## KLi6BiO6 [R-3m]
r²SCAN results
electron effective mass: 0.57 m_e